Within r²SCAN+rVV10, the reaction Si-H* + SiH3Me → Si-SiH2Me* + H2 (SiH3Me = methylsilane) on Si0.5Ge0.5(100)-(2×1), with one H on each dimer atom (1.22 nm² cell) (remark: one random arrangement of the alloy; other bonds change too) is found to have a H-H separation at the saddle point (bond formed in the reaction) of 0.82 Å, a Si-Si separation at the saddle point (bond formed in the reaction) of 3.71 Å, a shorter of the two scissile silicon–hydrogen bond distances at the transition state of 2.02 Å, a longer of the two scissile Si–H bond lengths in the TS geometry of 2.27 Å and a lower bound on the imaginary frequency along the reaction coordinate at the transition state of 373 1/cm.